DFT results

amorphous SiO2 with 4.1 OH per nm², N atom (in C2H8NSi; bonded to 2 C and Si; accepting an H bond from O) of the adsorbed product of the step O-SiH(NMe2)2* → O-SiH2(NMe2)* + MeN=CH2 (earlier: SiH(NMe2)3 binds at O-H and loses NMe2 as HNMe2), coverage 0.69 per nm²
functional: HSE06 ΔSCF on r2SCAN+rVV10 geometries
remark: its lab check passed, but had no case like this; one small patch, and a learned potential made the glass; the surface is metastable, as it has a lower form; the product may have lower forms
N 1s XPS binding energy referred to the vacuum level of the surface before adsorption and calibrated to a single measured peak: 404.86 eV

NH<sub>2</sub>- and NH-covered beta-phase Si<sub>3</sub>N<sub>4</sub>(0001) (6.0 and 6.0 per nm², respectively), surface N atom (bonded to 2 H and Si, and to Sn of the adsorbate; donating 2 H bonds to N; 0.1 Å below the adsorbate-free surface's top heavy atom) beside intact adsorbed SnCl4, adsorption density 0.67 nm⁻²
functional: r2SCAN ΔSCF on r2SCAN+rVV10 geometries
remark: its lab check passed, but had no case like this
N 1s XPS binding energy referred to the vacuum level of the surface before adsorption and calibrated to a single measured peak: 403.07 eV
N 1s core-level shift with respect to the substrate line: 2.65 eV
initial-state contribution to the substrate-referenced nitrogen 1s binding-energy shift: 2.40 eV
screening component of the substrate-referenced nitrogen 1s binding-energy shift: 0.25 eV